First-principles data

r2SCAN meta-GGA gives N diffusion along the Σ13 (320)[001] symmetric tilt grain boundary in fcc Cu (remark: this method missed its lab check) a total activation energy for diffusion along [001] of 0.68 eV, a total activation energy for diffusion along [2-30] of 1.32 eV, an activation energy in the easiest direction minus the bulk value of -0.40 eV and a minimum Q<sub>gb</sub> plus segregation energy, relative to lattice diffusion of -1.18 eV. RPBE gives Zr diffusion along the Σ7 (21-30)[0001] symmetric tilt grain boundary in hcp Ru (remark: the same calculation in r2SCAN missed its lab check) a total activation energy for diffusion along [0001] of 3.67 eV and a total activation energy for diffusion along [4-510] of 4.73 eV. r2SCAN meta-GGA gives Re diffusion along the Σ5 (310)[001] symmetric tilt grain boundary in bcc Mo (remark: this method missed its lab check) a total activation energy for diffusion along [001] of 2.75 eV, a total activation energy for diffusion along [1-30] of 2.84 eV, an activation energy in the easiest direction minus the bulk value of -1.83 eV and a minimum Q<sub>gb</sub> plus segregation energy, relative to lattice diffusion of -1.99 eV. r2SCAN meta-GGA predicts that grain-boundary diffusion of N in the fcc Rh Σ5 (001) twist boundary (remark: this method missed its lab check) has a total activation energy for diffusion along [310] of 1.18 eV, a total activation energy for diffusion along [-130] of 1.03 eV, an activation energy in the easiest direction minus the bulk value of -0.20 eV and a minimum Q<sub>gb</sub> plus segregation energy, relative to lattice diffusion of -1.23 eV.